| crystal | symmetry | theory | result |
|---|---|---|---|
| Pb2Ti3O8 | C2/m | QSGW | theoretical band gap 3.7 eV |
| LiSbF6 | R-3 | DFT-r2SCAN | volume 13 Å³ per atom |